- monoclinic hafnia (P21/c), hydrogen–fluorine complex (H(i)–F(i)), charge +1, spin 1/2, about C1 symmetry, nucleus: O with 1 F at 2.12 Å, 3 Hf at 2.17 to 2.22 Å and 1 O at 2.23 Å, with the most spin: HSE06 isotropic part of the ¹⁷O hyperfine tensor -65.7 MHz, ¹⁷O anisotropic hfi parameter (A∥ − a)/2 -115 MHz, ¹⁷O quadrupole coupling constant -11.4 MHz, EFG asymmetry parameter η 0.20, local spin population from Voronoi analysis 0.714 electrons, s-orbital spin population in the atom's PAW sphere 0.013 electrons